Relaxed structures from a DFT study of the reaction O-H* + Ga(NMe2)3 → O-Ga(NMe2)2* + HNMe2 (first ligand exchange) on hydroxylated β-Ga2O3(010), with 5.8 terminal OH and 5.8 bridging OH per nm²

They can include metastable forms and reference structures, such as a clean host or a free molecule. Learned potentials proposed many of the starting structures, and made any amorphous part.

A slab (C4Ga49H43N2O88), relaxed in r2SCAN+rVV10 with the first 64 atoms held:
186
Lattice="11.595 0 0 -2.9132 11.8541 0 0 0 30" pbc="T T F"
H 0.086 2.013 6
H 5.876 2.017 6.003
H 3.481 5.823 6.08
H 9.279 5.826 6.08
H 0.776 6.104 6.14
H 6.575 6.106 6.142
H 3.143 9.469 6.338
H 8.938 9.467 6.337
O 2.661 6.245 6.365
O 8.458 6.245 6.366
O -0.102 5.953 6.536
O 5.697 5.956 6.537
O 2.764 10.25 6.752
O 8.56 10.249 6.75
O -0.211 1.915 6.909
O 5.583 1.913 6.912
H -0.789 7.461 7.335
H 5.008 7.463 7.335
H 4.661 0.448 7.402
H 10.461 0.448 7.402
H -1.98 11.414 7.382
H 3.818 11.414 7.382
H 4.384 3.201 7.571
H 10.173 3.206 7.567
Ga 0.117 4.928 8.009
Ga 5.914 4.929 8.009
Ga 2.827 6.977 7.999
Ga 8.624 6.977 8
O 1.466 0.061 8.066
O 7.263 0.061 8.067
O -1.32 7.886 8.054
O 4.477 7.888 8.054
O 1.3 11.826 8.139
O 7.098 11.827 8.137
O 1.547 3.789 8.156
O 7.344 3.789 8.156
O 4.306 3.982 8.152
O 10.102 3.982 8.155
O 1.374 8.075 8.207
O 7.172 8.075 8.207
Ga 1.709 9.922 8.244
Ga 7.506 9.922 8.243
Ga 1.116 1.959 8.26
Ga 6.912 1.959 8.261
Ga 2.921 4.041 9.534
Ga 8.717 4.042 9.535
Ga 4.236 1.048 9.645
Ga 10.034 1.049 9.644
O 2.686 2.036 9.598
O 8.483 2.036 9.598
O 0.06 5.902 9.586
O 5.857 5.903 9.587
O 2.857 5.961 9.554
O 8.654 5.961 9.555
Ga -0.029 7.827 9.558
Ga 5.768 7.827 9.558
O 0.17 9.835 9.603
O 5.967 9.835 9.604
Ga -1.381 10.825 9.586
Ga 4.416 10.825 9.586
O 2.834 9.941 9.747
O 8.632 9.941 9.747
O 0.026 1.931 9.768
O 5.823 1.93 9.769
O -1.282 7.877 11.043
O 1.536 3.856 11.128
O 7.335 3.852 11.144
O 4.141 3.989 11.053
O 9.933 3.975 11.077
Ga -0.052 4.835 11.072
Ga 5.76 4.843 11.081
Ga 2.906 6.992 11.079
Ga 8.698 7.012 11.057
O 4.505 7.885 11.052
O 1.336 8.002 11.138
O 7.128 8.014 11.13
O 4.396 11.824 11.146
O 4.278 0.045 11.186
O 10.07 0.049 11.186
Ga 1.326 1.872 11.22
Ga 7.123 1.885 11.217
Ga 1.553 9.989 11.208
Ga 7.35 9.991 11.208
O -1.4 11.816 11.154
O 2.76 2.055 12.647
Ga 2.953 4.05 12.559
Ga 8.778 4.053 12.636
O 0.044 5.875 12.591
O 5.827 5.902 12.589
O 2.842 5.979 12.616
O 8.61 5.966 12.563
Ga -0.09 7.796 12.555
Ga 5.674 7.817 12.573
O 0.109 9.792 12.642
O 5.901 9.798 12.637
Ga 4.344 1.073 12.721
Ga 10.145 1.077 12.72
O 0.154 1.948 12.735
O 5.961 1.927 12.74
O 8.565 2.068 12.665
O 2.725 9.915 12.732
O 8.52 9.949 12.733
Ga -1.458 10.81 12.705
Ga 4.329 10.805 12.684
O 4.252 3.96 13.987
O -1.36 7.857 14.005
O 9.957 4.072 14.149
Ga -0.007 4.838 14.105
Ga 5.827 4.875 14.114
Ga 8.659 6.965 14.083
O 4.461 7.87 14.123
O 7.114 7.97 14.099
O 4.266 0.021 14.232
O 10.075 0.05 14.241
Ga 7.232 1.9 14.224
O 1.581 3.884 14.17
O 7.384 3.92 14.207
Ga 2.884 6.981 14.166
O 1.29 7.938 14.183
Ga 1.458 9.952 14.211
Ga 7.256 9.998 14.21
O 4.39 11.808 14.223
Ga 1.396 1.901 14.258
O -1.435 11.835 14.251
Ga 3.215 3.98 15.511
Ga 5.815 7.798 15.511
Ga -0.267 7.875 15.52
O 2.808 2.147 15.621
O 8.562 2.153 15.64
O 0.16 5.947 15.645
O 5.608 5.895 15.6
O 0.061 9.72 15.574
O 5.858 9.699 15.584
O 5.904 1.882 15.675
O 0.038 1.964 15.668
O 2.744 5.861 15.683
O 8.637 6.023 15.659
O 2.754 9.841 15.729
O 8.551 9.904 15.719
Ga 4.244 1.02 15.795
Ga 10.007 1.056 15.799
Ga 8.749 4.063 15.804
Ga -1.395 10.816 15.795
Ga 4.393 10.764 15.751
H 1.776 5.897 15.894
H -0.129 2.813 16.14
H -0.374 5.425 16.319
H 9.145 6.56 16.329
H 6.468 1.509 16.383
H 2.213 10.232 16.449
H 8.011 10.287 16.448
O 10.429 4.068 16.797
O 4.361 4.019 17.009
O -1.295 7.575 17.033
O 6.513 7.444 17.227
O 4.43 0.027 17.3
O 10.182 0.012 17.272
O 4.387 11.747 17.284
Ga 5.846 5.466 17.419
H -1.665 8.376 17.417
O -1.235 11.519 17.444
N 7.512 4.383 17.615
H 0.882 0.142 17.706
H 4.082 3.458 17.739
H 0.628 11.718 17.667
H 3.526 11.673 17.722
H 6.393 11.72 17.661
H 10.342 4.041 17.752
H 6.332 2.63 17.854
H 6.351 8.042 17.962
H 4.038 7.605 18.076
H 8.051 2.397 18.184
H 8.761 6.049 18.151
C 7.214 3.093 18.285
H 2.95 6.277 18.5
C 8.309 5.168 18.599
C 3.845 6.836 18.831
H 9.098 4.548 19.04
N 5.009 5.988 19.034
H 7.025 3.243 19.351
H 7.675 5.497 19.429
H 3.847 4.314 19.724
H 3.579 7.349 19.765
C 4.686 4.978 20.016
H 5.549 4.349 20.24
H 4.378 5.452 20.958

A slab (C4Ga49H43N2O88), relaxed in r2SCAN+rVV10 with the first 64 atoms held:
186
Lattice="11.595 0 0 -2.9132 11.8541 0 0 0 30" pbc="T T F"
H 0.086 2.013 6
H 5.876 2.017 6.003
H 3.481 5.823 6.08
H 9.279 5.826 6.08
H 0.776 6.104 6.14
H 6.575 6.106 6.142
H 3.143 9.469 6.338
H 8.938 9.467 6.337
O 2.661 6.245 6.365
O 8.458 6.245 6.366
O -0.102 5.953 6.536
O 5.697 5.956 6.537
O 2.764 10.25 6.752
O 8.56 10.249 6.75
O -0.211 1.915 6.909
O 5.583 1.913 6.912
H -0.789 7.461 7.335
H 5.008 7.463 7.335
H 4.661 0.448 7.402
H 10.461 0.448 7.402
H -1.98 11.414 7.382
H 3.818 11.414 7.382
H 4.384 3.201 7.571
H 10.173 3.206 7.567
Ga 0.117 4.928 8.009
Ga 5.914 4.929 8.009
Ga 2.827 6.977 7.999
Ga 8.624 6.977 8
O 1.466 0.061 8.066
O 7.263 0.061 8.067
O -1.32 7.886 8.054
O 4.477 7.888 8.054
O 1.3 11.826 8.139
O 7.098 11.827 8.137
O 1.547 3.789 8.156
O 7.344 3.789 8.156
O 4.306 3.982 8.152
O 10.102 3.982 8.155
O 1.374 8.075 8.207
O 7.172 8.075 8.207
Ga 1.709 9.922 8.244
Ga 7.506 9.922 8.243
Ga 1.116 1.959 8.26
Ga 6.912 1.959 8.261
Ga 2.921 4.041 9.534
Ga 8.717 4.042 9.535
Ga 4.236 1.048 9.645
Ga 10.034 1.049 9.644
O 2.686 2.036 9.598
O 8.483 2.036 9.598
O 0.06 5.902 9.586
O 5.857 5.903 9.587
O 2.857 5.961 9.554
O 8.654 5.961 9.555
Ga -0.029 7.827 9.558
Ga 5.768 7.827 9.558
O 0.17 9.835 9.603
O 5.967 9.835 9.604
Ga -1.381 10.825 9.586
Ga 4.416 10.825 9.586
O 2.834 9.941 9.747
O 8.632 9.941 9.747
O 0.026 1.931 9.768
O 5.823 1.93 9.769
O -1.282 7.878 11.043
O 1.537 3.857 11.127
O 7.334 3.852 11.143
O 4.14 3.99 11.055
O 9.933 3.974 11.076
Ga -0.051 4.833 11.071
Ga 5.76 4.843 11.079
Ga 2.907 6.991 11.08
Ga 8.698 7.013 11.056
O 4.505 7.885 11.052
O 1.337 8.002 11.139
O 7.128 8.014 11.131
O 4.396 11.823 11.147
O 4.278 0.045 11.188
O 10.069 0.048 11.185
Ga 1.328 1.872 11.219
Ga 7.122 1.884 11.217
Ga 1.555 9.99 11.21
Ga 7.349 9.991 11.208
O -1.399 11.815 11.153
O 2.762 2.055 12.643
Ga 2.952 4.048 12.564
Ga 8.777 4.052 12.631
O 0.043 5.875 12.589
O 5.828 5.904 12.585
O 2.843 5.978 12.617
O 8.61 5.965 12.562
Ga -0.087 7.796 12.554
Ga 5.674 7.819 12.574
O 0.112 9.792 12.644
O 5.901 9.798 12.638
Ga 4.344 1.069 12.729
Ga 10.146 1.077 12.718
O 0.154 1.948 12.732
O 5.96 1.927 12.74
O 8.565 2.067 12.664
O 2.726 9.917 12.734
O 8.521 9.948 12.732
Ga -1.457 10.807 12.702
Ga 4.33 10.806 12.688
O 4.254 3.964 13.995
O -1.36 7.855 14.003
O 9.959 4.068 14.144
Ga -0.005 4.834 14.099
Ga 5.83 4.875 14.107
Ga 8.658 6.962 14.082
O 4.462 7.867 14.128
O 7.118 7.975 14.101
O 4.273 0.027 14.245
O 10.073 0.051 14.239
Ga 7.229 1.897 14.222
O 1.582 3.883 14.167
O 7.388 3.92 14.202
Ga 2.885 6.977 14.169
O 1.292 7.936 14.185
Ga 1.463 9.958 14.217
Ga 7.262 10.001 14.211
O -1.437 11.832 14.244
O 4.389 11.81 14.228
Ga 1.397 1.897 14.253
Ga 3.225 3.964 15.526
Ga 5.819 7.809 15.514
Ga -0.263 7.875 15.514
O 2.802 2.136 15.604
O 8.556 2.15 15.645
O 0.159 5.943 15.64
O 5.64 5.91 15.589
O 0.061 9.718 15.572
O 5.863 9.704 15.583
O 5.894 1.914 15.664
O 0.036 1.958 15.664
O 2.735 5.852 15.687
O 8.637 6.02 15.66
O 2.757 9.842 15.731
O 8.554 9.914 15.726
Ga 4.245 1.03 15.815
Ga 10.004 1.053 15.799
Ga 8.754 4.057 15.79
Ga -1.388 10.822 15.793
Ga 4.395 10.767 15.759
H 1.761 5.882 15.878
H -0.127 2.808 16.134
H -0.373 5.421 16.315
H 9.16 6.554 16.321
H 6.457 1.616 16.401
H 2.218 10.252 16.446
H 8.015 10.313 16.449
O 10.429 4.064 16.789
O 4.368 3.961 17.022
O -1.295 7.573 17.027
O 10.179 0.01 17.271
O 6.465 7.463 17.258
O 4.412 11.718 17.308
O 1.546 11.847 17.286
Ga 5.835 5.429 17.386
H -1.682 8.374 17.393
O -1.214 11.527 17.439
N 7.501 4.381 17.619
H 0.921 0.182 17.695
H 10.342 4.022 17.744
H 0.664 11.697 17.675
H 3.536 11.688 17.722
H 6.387 11.717 17.655
H 3.441 6.947 17.761
H 6.26 2.675 17.901
H 3.949 4.215 17.868
H 6.337 8.139 17.928
H 8.799 6.022 18.113
H 7.984 2.387 18.216
C 7.168 3.109 18.311
C 8.331 5.16 18.577
C 3.85 6.897 18.773
N 4.732 5.749 18.918
H 9.109 4.524 19.014
H 4.343 7.862 18.989
H 6.988 3.285 19.376
H 7.73 5.513 19.42
H 3.006 6.817 19.471
C 5.279 5.725 20.259
H 5.863 4.819 20.431
H 5.921 6.595 20.493
H 4.465 5.731 20.996

A slab (C4Ga49H43N2O88), relaxed in r2SCAN+rVV10 with the first 64 atoms held:
186
Lattice="11.595 0 0 -2.9132 11.8541 0 0 0 30" pbc="T T F"
H 0.086 2.013 6
H 5.876 2.017 6.003
H 3.481 5.823 6.08
H 9.279 5.826 6.08
H 0.776 6.104 6.14
H 6.575 6.106 6.142
H 3.143 9.469 6.338
H 8.938 9.467 6.337
O 2.661 6.245 6.366
O 8.458 6.245 6.366
O -0.102 5.953 6.536
O 5.697 5.956 6.538
O 8.56 10.249 6.75
O 2.764 10.25 6.752
O -0.211 1.915 6.909
O 5.583 1.913 6.912
H -0.789 7.461 7.334
H 5.008 7.463 7.335
H 4.661 0.448 7.402
H 10.461 0.448 7.402
H -1.98 11.414 7.382
H 3.818 11.414 7.382
H 4.384 3.201 7.571
H 10.173 3.206 7.567
Ga 0.117 4.928 8.009
Ga 5.914 4.929 8.009
Ga 2.827 6.977 7.999
Ga 8.624 6.977 8
O 1.466 0.061 8.066
O 7.262 0.062 8.067
O -1.32 7.886 8.054
O 4.476 7.888 8.054
O 1.3 11.826 8.138
O 7.098 11.827 8.137
O 1.547 3.789 8.156
O 7.344 3.789 8.156
O 4.306 3.982 8.152
O 10.102 3.982 8.155
O 1.374 8.075 8.206
O 7.172 8.075 8.206
Ga 1.709 9.922 8.244
Ga 7.506 9.922 8.244
Ga 1.116 1.959 8.26
Ga 6.912 1.959 8.261
Ga 2.921 4.041 9.534
Ga 8.717 4.042 9.535
Ga 4.236 1.048 9.644
Ga 10.034 1.049 9.644
O 2.686 2.036 9.598
O 8.483 2.036 9.598
O 0.06 5.902 9.586
O 5.857 5.903 9.587
O 2.857 5.961 9.554
O 8.654 5.961 9.554
Ga -0.03 7.827 9.558
Ga 5.768 7.827 9.558
O 0.17 9.834 9.603
O 5.967 9.835 9.604
Ga -1.381 10.825 9.586
Ga 4.416 10.825 9.586
O 2.834 9.941 9.747
O 8.632 9.941 9.747
O 0.026 1.931 9.768
O 5.823 1.93 9.769
O 4.152 3.982 11.047
O 9.951 3.974 11.039
O -1.293 7.888 11.037
O 7.337 3.846 11.123
O 1.541 3.851 11.134
Ga -0.037 4.839 11.07
Ga 5.764 4.845 11.073
Ga 2.907 7.003 11.077
Ga 8.69 7.015 11.065
O 4.514 7.877 11.063
O 1.335 8.018 11.139
O 7.123 8.015 11.148
O 4.274 0.043 11.188
O 10.069 0.039 11.18
Ga 1.33 1.87 11.216
Ga 7.125 1.866 11.217
Ga 1.557 9.991 11.214
Ga 7.342 9.981 11.211
O -1.396 11.814 11.155
O 4.392 11.809 11.16
Ga 8.774 4.042 12.543
O 8.572 2.057 12.647
Ga 2.985 4.05 12.559
O 0.062 5.919 12.562
O 5.855 5.897 12.58
O 2.828 5.969 12.601
O 8.623 5.957 12.571
Ga -0.12 7.825 12.552
Ga 5.657 7.812 12.633
Ga 4.346 1.063 12.729
Ga 10.145 1.056 12.72
O 0.168 1.911 12.732
O 5.962 1.918 12.737
O 2.772 2.063 12.656
O 0.091 9.796 12.662
O 5.888 9.798 12.658
O 8.501 9.94 12.741
Ga -1.485 10.809 12.704
Ga 4.323 10.815 12.72
O 2.713 9.934 12.755
O 4.282 3.991 14.006
O 10.102 4.029 13.959
O -1.421 7.836 14.018
O 7.425 3.9 14.137
Ga 0.087 4.931 14.092
Ga 5.869 4.891 14.097
Ga 8.589 6.927 14.125
O 4.457 7.822 14.119
O 10.051 0.033 14.243
Ga 1.393 1.904 14.242
Ga 7.207 1.908 14.245
O 1.613 3.91 14.162
Ga 2.862 6.967 14.153
O 1.273 7.946 14.18
O 7.061 7.933 14.207
Ga 7.213 9.941 14.22
Ga 1.453 9.951 14.238
O 4.261 0.026 14.252
O -1.419 11.832 14.253
O 4.351 11.84 14.264
Ga 3.172 3.991 15.504
Ga 9.044 3.998 15.481
Ga -0.297 7.84 15.491
O 0.028 1.965 15.638
O 2.76 2.156 15.628
O 8.582 2.183 15.621
O 0.046 5.989 15.642
O 0.034 9.668 15.609
O 5.837 9.718 15.593
O 5.821 1.967 15.651
O 2.797 5.852 15.662
O 5.827 5.867 15.669
O 8.627 5.867 15.662
O 8.525 9.94 15.701
Ga 4.204 1.041 15.801
Ga 10.007 1.044 15.795
Ga 5.609 7.834 15.79
O 2.719 9.949 15.785
Ga -1.404 10.804 15.779
Ga 4.405 10.815 15.811
H 5.762 2.743 16.236
H -0.044 2.754 16.213
H 5.302 5.343 16.323
H -0.432 5.375 16.289
H 3.303 6.44 16.335
H 7.992 10.437 16.37
H 2.186 10.428 16.475
H 3.45 8.411 16.694
O 10.42 4.054 16.783
O 4.46 4.002 16.909
O 4.052 7.673 16.874
O -1.471 7.791 17.104
O 4.393 0.003 17.271
O 10.25 0.028 17.27
Ga 8.549 6.697 17.313
O 4.589 11.58 17.434
H -1.504 8.659 17.527
O -1.273 11.384 17.486
H 10.061 4.493 17.607
N 6.871 7.628 17.601
H 0.598 11.682 17.648
H 0.847 0.016 17.748
H 6.697 0.176 17.716
H 6.457 11.724 17.657
H 4.106 3.95 17.801
H 7.79 9.536 17.873
H 7.606 3.972 17.971
H 5.941 5.769 18.114
C 7.055 8.896 18.342
H 6.107 9.439 18.397
C 6.12 6.752 18.543
N 9.012 5.414 18.623
H 5.158 7.209 18.769
C 8.136 4.277 18.881
H 8.724 3.411 19.213
H 7.39 8.693 19.367
H 6.688 6.622 19.47
H 7.378 4.479 19.65
H -1.269 6.707 19.627
C 9.642 5.886 19.846
H 10.225 5.082 20.311
H 8.914 6.233 20.597

A slab (C4Ga49H43N2O88), relaxed in r2SCAN+rVV10 with the first 64 atoms held:
186
Lattice="11.595 0 0 -2.9132 11.8541 0 0 0 30" pbc="T T F"
H 0.086 2.013 6
H 5.876 2.017 6.003
H 3.481 5.823 6.08
H 9.279 5.826 6.08
H 0.776 6.104 6.14
H 6.575 6.106 6.142
H 3.143 9.469 6.338
H 8.938 9.467 6.337
O 2.661 6.245 6.365
O 8.458 6.245 6.366
O -0.102 5.953 6.536
O 5.697 5.956 6.537
O 2.764 10.25 6.752
O 8.56 10.249 6.75
O -0.211 1.915 6.909
O 5.583 1.913 6.912
H -0.789 7.461 7.335
H 5.008 7.463 7.335
H 4.661 0.448 7.402
H 10.461 0.448 7.402
H -1.98 11.414 7.382
H 3.818 11.414 7.382
H 4.384 3.201 7.571
H 10.173 3.206 7.567
Ga 0.117 4.928 8.009
Ga 5.914 4.929 8.009
Ga 2.827 6.977 7.999
Ga 8.624 6.977 8
O 1.466 0.061 8.066
O 7.263 0.061 8.067
O -1.32 7.886 8.054
O 4.477 7.888 8.054
O 1.3 11.826 8.139
O 7.098 11.827 8.137
O 1.547 3.789 8.156
O 7.344 3.789 8.156
O 4.306 3.982 8.152
O 10.102 3.982 8.155
O 1.374 8.075 8.207
O 7.172 8.075 8.207
Ga 1.709 9.922 8.244
Ga 7.506 9.922 8.243
Ga 1.116 1.959 8.26
Ga 6.912 1.959 8.261
Ga 2.921 4.041 9.534
Ga 8.717 4.042 9.535
Ga 4.236 1.048 9.645
Ga 10.034 1.049 9.644
O 2.686 2.036 9.598
O 8.483 2.036 9.598
O 0.06 5.902 9.586
O 5.857 5.903 9.587
O 2.857 5.961 9.554
O 8.654 5.961 9.555
Ga -0.029 7.827 9.558
Ga 5.768 7.827 9.558
O 0.17 9.835 9.603
O 5.967 9.835 9.604
Ga -1.381 10.825 9.586
Ga 4.416 10.825 9.586
O 2.834 9.941 9.747
O 8.632 9.941 9.747
O 0.026 1.931 9.768
O 5.823 1.93 9.769
O -1.295 7.862 11.037
O 4.509 7.882 11.041
O 1.537 3.86 11.131
O 7.346 3.851 11.138
O 4.147 3.981 11.05
O 9.95 3.99 11.069
Ga 5.766 4.831 11.065
Ga -0.036 4.861 11.097
Ga 2.901 7.009 11.066
Ga 8.695 6.976 11.1
O 1.326 8.008 11.131
O 7.131 7.999 11.141
O -1.409 11.826 11.148
O 10.074 0.04 11.18
O 4.269 0.053 11.187
Ga 1.321 1.88 11.214
Ga 7.132 1.876 11.214
Ga 1.542 9.994 11.204
Ga 7.35 9.98 11.207
O 4.403 11.817 11.152
O 8.578 2.062 12.648
Ga 8.806 4.039 12.601
Ga 2.966 4.065 12.555
O 0.023 5.89 12.628
O 5.843 5.89 12.571
O 8.618 5.947 12.633
O 2.805 5.975 12.588
Ga -0.126 7.816 12.555
Ga 5.682 7.805 12.565
O 0.095 9.81 12.621
O 5.898 9.785 12.641
Ga 4.344 1.086 12.717
Ga 10.145 1.051 12.72
O 5.97 1.924 12.732
O 0.147 1.95 12.737
O 2.761 2.078 12.651
O 2.713 9.939 12.725
O 8.511 9.93 12.732
Ga -1.477 10.806 12.689
Ga 4.329 10.794 12.691
O 4.259 4.009 14.005
O 4.397 7.841 14.019
O -1.428 7.896 13.987
O 10.055 3.988 14.134
Ga 5.851 4.884 14.089
Ga 2.793 6.982 14.128
O 1.254 7.992 14.128
O 10.096 0.004 14.229
O 4.277 0.056 14.237
Ga 1.393 1.919 14.221
Ga 7.212 1.856 14.234
O 1.6 3.931 14.184
O 7.39 3.876 14.189
Ga 0.028 4.916 14.196
Ga 8.626 6.927 14.213
O 7.058 7.929 14.178
Ga 7.254 9.931 14.218
Ga 1.459 9.989 14.204
O -1.428 11.845 14.217
O 4.363 11.799 14.242
Ga 3.148 4.008 15.504
Ga 5.522 7.843 15.53
Ga -0.3 7.91 15.468
O 5.822 1.96 15.636
O 8.61 2.078 15.552
O 2.758 2.161 15.613
Ga 8.817 3.993 15.574
O 5.889 5.927 15.627
O 0.113 6.058 15.648
O 5.856 9.693 15.581
O 0.06 9.759 15.554
O 0.073 1.981 15.725
O 2.838 5.914 15.662
O 8.726 5.906 15.717
O 2.744 9.905 15.728
Ga 4.202 1.046 15.801
Ga 10.051 1.006 15.787
O 8.561 9.897 15.755
Ga -1.395 10.844 15.768
Ga 4.405 10.792 15.796
H 5.787 2.734 16.222
H 5.357 5.466 16.318
H 3.367 6.423 16.345
H 2.204 10.311 16.445
H 8.002 10.349 16.443
H 0.639 1.656 16.454
H -0.062 5.77 16.643
H 9.443 8.535 16.845
O 4.436 4.052 16.881
O 4.417 7.534 16.993
O -1.426 7.904 16.975
O 7.331 11.781 17.242
O 4.403 0.02 17.276
O -1.388 11.847 17.283
H 4.059 8.322 17.41
O 4.563 11.527 17.433
H 6.761 4.337 17.522
N 8.865 4.102 17.551
Ga 9.258 6.146 17.577
H 6.451 11.623 17.629
H 6.647 0.069 17.727
H 0.624 11.743 17.695
H 7.325 2.678 17.85
H 4.109 4.044 17.784
H -2.221 11.721 17.759
H -0.773 3.341 17.852
C 7.52 3.743 18.029
O -0.526 5.687 18.017
H 9.5 2.189 18.191
C 9.819 3.235 18.257
H 6.273 6.226 18.388
H -0.12 6.455 18.43
N 8.144 7.136 18.702
H 7.432 3.932 19.103
C 6.838 6.732 19.169
H 9.86 3.506 19.316
H 6.253 7.62 19.448
H -1.8 8.258 19.375
C 8.813 7.928 19.719
H 8.225 8.828 19.951
H 6.868 6.079 20.06
H 8.949 7.383 20.67
